DFT results

Q: What does HSE06//r2SCAN+rVV10 give for the reaction O(surface) + F2(g) → 2 F(surface) + 1/2 O2(g) on TiO2-terminated (001) face of tetragonal SrTiO3, bare to begin with, after each of 5.0 O per nm² is replaced by 2 F (simulation cell with a 1.21 nm² cross-section parallel to the surface) (remark: not checked against measurements; a rebuilt layer, which a real surface needn't reach; the slab may be too thin)?
A: The integral reaction energy at this coverage, averaged from zero coverage is -5.49 eV.

Task: estimate the RPBE//r2SCAN+rVV10 result for the reaction Br(g) → Br(surface) on InP(110) + 2.7 Br/nm² (adsorbed on the bare surface) (simulation cell with a 1.47 nm² cross-section parallel to the surface) (remark: r2SCAN+rVV10 missed its lab check on metals; a rebuilt layer, which a real surface needn't reach).
Answer: integral reaction energy at this coverage, averaged from zero coverage -2.45 eV

Q: What does RPBE//r2SCAN+rVV10 give for the reaction NH2(surface) + HBr(g) → Br(surface) + NH3(g) on AlN(0001), with NH2 on three in four of the top Al atoms and NH3 on the rest, after replacing 9.0 NH2 per nm² by Br (1.00 nm² cell) (remark: not checked against measurements; a rebuilt layer, which a real surface needn't reach; the polar slab has an unscreened field)?
A: The average reaction energy from 6.0 per nm² to this coverage is -0.21 eV.

Q: What does r2SCAN+rVV10 give for the reaction O(surface) + H2S(g) → S(surface) + H2O(g) on initially clean amorphous Al2O3 with 2.7 O atoms per nm² replaced by S (simulation cell with a 1.11 nm² cross-section parallel to the surface) (remark: not checked against measurements; a rebuilt layer, which a real surface needn't reach; one patch of a glass that a learned potential made)?
A: The integral reaction energy at this coverage, averaged from zero coverage is 0.33 eV and the average reaction energy from 0.9 per nm² to this coverage is 0.40 eV.

Q: What does HSE06//r2SCAN+rVV10 give for the reaction OH(surface) + 1/2 F2(g) → F(surface) + 1/2 O2(g) + 1/2 H2(g) on α-quartz SiO2(10-10) with 7.6 vicinal silanols per nm², after replacing 0.8 OH per nm² by F (simulation cell with a 1.31 nm² cross-section parallel to the surface) (remark: not checked against measurements)?
A: The integral reaction energy at this coverage, averaged from zero coverage is -0.46 eV.

Q: What does r2SCAN+rVV10 give for the reaction H2O(g) → O(surface) + H2(g) on palladium (111) surface, bare before adsorption, with 1.3 × 10¹⁴ O atoms/cm² adsorbed (simulation cell with a 0.79 nm² cross-section parallel to the surface) (remark: this method missed its lab check; its electronic state is in doubt; r2SCAN+rVV10's magnetism here may be an artefact)?
A: The integral reaction energy at this coverage, averaged from zero coverage is 1.13 eV.

Task: estimate the rev-vdW-DF2//r2SCAN+rVV10 result for the reaction HF(g) → HF(surface, split or whole) on initially clean α-MoO3(010) surface after adsorption of 10.8 HF molecules per nm² (simulation cell with a 1.29 nm² cross-section parallel to the surface) (remark: not checked against measurements; a rebuilt layer, which a real surface needn't reach; the slab may be too thin).
Answer: integral reaction energy at this coverage, averaged from zero coverage -0.49 eV and average reaction energy from 7.0 per nm² to this coverage -0.47 eV

Q: What does HSE06//r2SCAN+rVV10 give for the reaction HF(g) → HF(surface, split or whole) on fluorinated rutile GeO2(110), with 5.6 terminal F and 5.6 bridging F per nm², after adsorbing 7.5 HF per nm² (1.07 nm² cell) (remark: not checked against measurements; a rebuilt layer, which a real surface needn't reach; sensitive to the slab's thickness)?
A: The integral reaction energy at this coverage, averaged from zero coverage is -0.57 eV and the average reaction energy from 5.6 per nm² to this coverage is -0.81 eV.

Task: estimate the rev-vdW-DF2//r2SCAN+rVV10 result for the reaction H(g) → H(surface) on ZrN(100) + 7.2 H/nm² (adsorbed on the bare surface) (simulation cell with a 0.84 nm² cross-section parallel to the surface) (remark: not checked against measurements; a rebuilt layer, which a real surface needn't reach).
Answer: integral reaction energy at this coverage, averaged from zero coverage -2.41 eV

Q: What does rev-vdW-DF2//r2SCAN+rVV10 give for the reaction HCl(g) → HCl(surface, split or whole) on rearranged model of OH-containing a-InGaZnO4 with HCl adsorbed at an areal density of 5.2 nm⁻² (simulation cell with a 1.16 nm² cross-section parallel to the surface) (remark: not checked against measurements; a rebuilt layer, which a real surface needn't reach; one patch of a glass that a learned potential made)?
A: The integral reaction energy at this coverage, averaged from zero coverage is -1.42 eV and the average reaction energy from 3.4 per nm² to this coverage is -1.26 eV.

Task: estimate the rev-vdW-DF2//r2SCAN+rVV10 result for the reaction H(surface) + HI(g) → I(surface) + H2(g) on H-capped 4H-SiC(0001) with 1.0 H per nm² swapped for I (one H on every top Si before exchange) (simulation cell with a 0.98 nm² cross-section parallel to the surface) (remark: r2SCAN+rVV10 missed its lab check on metals; on the hexagonally stacked one of this polytype's two terraces).
Answer: integral reaction energy at this coverage, averaged from zero coverage -0.81 eV

Task: estimate the RPBE//r2SCAN+rVV10 result for the reaction O(surface) + 2 HF(g) → 2 F(surface) + H2O(g) on fluorinated m-ZrO2(001) [7.5 bridging F nm⁻², 2.8 O nm⁻² → 2 F each] (simulation cell with a 1.07 nm² cross-section parallel to the surface) (remark: not checked against measurements; a rebuilt layer, which a real surface needn't reach).
Answer: integral reaction energy at this coverage, averaged from zero coverage -1.20 eV and average reaction energy from 1.9 per nm² to this coverage -1.11 eV

Q: What does (RPA+rSE)@PBEsol//r2SCAN+rVV10 give for the reaction O(surface) + 2 HBr(g) → 2 Br(surface) + H2O(g) on pristine monoclinic HfO2(-111) slab after swapping 6.9 O atoms per nm² for 2 Br atoms each (simulation cell with a 1.31 nm² cross-section parallel to the surface) (remark: not checked against measurements; a rebuilt layer, which a real surface needn't reach; rSE may overbind here)?
A: The integral reaction energy at this coverage, averaged from zero coverage is -0.59 eV.

Task: estimate the RPBE//r2SCAN+rVV10 result for the reaction O(g) → O(surface) on (010) surface of NiSi (indexed in Pnma with b as the shortest axis), initially clean, following adsorption of 0.9 oxygen atoms per nm² (simulation cell with a 1.13 nm² cross-section parallel to the surface) (remark: not checked against measurements; a rebuilt layer, which a real surface needn't reach; the starting surface has a lower form).
Answer: integral reaction energy at this coverage, averaged from zero coverage -5.89 eV

Task: estimate the RPBE//r2SCAN+rVV10 result for the reaction O(g) → O(surface) on initially bare GaAs(110), after adsorbing 17.7 O per nm² (1.35 nm² cell) (remark: r2SCAN+rVV10 missed its lab check on metals; a rebuilt layer, which a real surface needn't reach).
Answer: integral reaction energy at this coverage, averaged from zero coverage -4.87 eV

Task: estimate the HSE06//r2SCAN+rVV10 result for the reaction HCl(g) → Cl(surface) + 1/2 H2(g) on bare 2×2-reconstructed Si(111) containing adatoms and rest atoms, following chlorine adsorption to 1.3 × 10¹⁴ cm⁻² (simulation cell with a 1.53 nm² cross-section parallel to the surface) (remark: r2SCAN+rVV10 missed its lab check on metals).
Answer: integral reaction energy at this coverage, averaged from zero coverage -1.65 eV